PBEsol+DMFT run on Cl3 N3 Ti1 [P1̄], neutral missing chlorine atom (site 2 of 3), 28-atom cell finished: largest screened d-shell local moment in the paramagnetic phase = 0.944 μB, max. d-shell μ_inst = 1.512 μB
PBEsol+DMFT run on Cu2 Mn1 Pt1 [I4/mmm], substitutional gallium impurity at the copper site, 25% Ga finished: largest screened d-shell local moment in the paramagnetic phase = 3.717 μB, max. d-shell μ_inst = 3.837 μB
PBEsol+DMFT run on (110) Fe3 Mn1 surface [P4/mmm], 7.8 Å film finished: largest screened d-shell local moment in the paramagnetic phase = 3.083 μB, max. d-shell μ_inst = 3.374 μB
PBEsol+DMFT run on C5 Cr2 Hf2 W1 [R3̄m], substitutional vanadium impurity at the tungsten site, 1 in 4 finished: largest screened d-shell local moment in the paramagnetic phase = 1.399 μB, max. d-shell μ_inst = 2.303 μB
PBEsol+DMFT run on Ag2CrO2, (10-10) film, about 10 Å thick, with Na for the outermost Ag finished: largest screened d-shell local moment in the paramagnetic phase = 2.883 μB, max. d-shell μ_inst = 3.039 μB
PBEsol+DMFT run on Ta2O5 [Cmmm], Mo substituting for Ta, 25% Mo finished: largest screened d-shell local moment in the paramagnetic phase = 0.884 μB, max. d-shell μ_inst = 1.656 μB
PBEsol+DMFT run on Bi2 Co1 Ti4 [I4/mcm] finished: largest screened d-shell local moment in the paramagnetic phase = 0.209 μB, max. d-shell μ_inst = 1.668 μB, quasiparticle mass enhancement 1/Z = 1.285
PBEsol+DMFT run on Heusler NbCo2Al [Fm-3m], neutral Nb vacancy, 32-atom cell finished: largest screened d-shell local moment in the paramagnetic phase = 0.547 μB, max. d-shell μ_inst = 1.705 μB
PBEsol+DMFT run on Cr3Si-type Mo₃Al, substitutional niobium impurity at the aluminum site, 12.5% Nb finished: largest screened d-shell local moment in the paramagnetic phase = 0.079 μB, max. d-shell μ_inst = 1.758 μB
PBEsol+DMFT run on (010) Mg1 Mn1 Zn6 surface [Amm2], 4.1 Å film finished: largest screened d-shell local moment in the paramagnetic phase = 3.027 μB, max. d-shell μ_inst = 3.214 μB
PBEsol+DMFT run on C1 Cr2 Hf4 N5 [P3̄m1], neutral antisite hafnium on the chromium sublattice, 48-atom cell finished: largest screened d-shell local moment in the paramagnetic phase = 2.670 μB, max. d-shell μ_inst = 2.975 μB
PBEsol+DMFT run on Cr3 Mo5 N8 [Pmm2], neutral missing chromium atom (site 2 of 2), 32-atom cell finished: largest screened d-shell local moment in the paramagnetic phase = 1.024 μB, max. d-shell μ_inst = 2.132 μB
PBEsol+DMFT run on α-NiMoO4 [C2/m], Ta substituting for Ni (site 1 of 2), 1 in 4 finished: largest screened d-shell local moment in the paramagnetic phase = 1.856 μB, max. d-shell μ_inst = 1.909 μB
PBEsol+DMFT run on FeMoO4 [F-43m], Ta substituting for Mo, 1 in 4 finished: largest screened d-shell local moment in the paramagnetic phase = 4.631 μB, max. d-shell μ_inst = 4.669 μB
PBEsol+DMFT run on (110) Co2 Ni2 Pt1 surface [I4/mmm], 3.6 Å film finished: largest screened d-shell local moment in the paramagnetic phase = 1.603 μB, max. d-shell μ_inst = 1.875 μB, quasiparticle mass enhancement 1/Z = 5.065
PBEsol+DMFT run on (110) Fe2 Ir3 Zn1 surface [P4/mmm], 3.8 Å film finished: largest screened d-shell local moment in the paramagnetic phase = 2.222 μB, max. d-shell μ_inst = 2.608 μB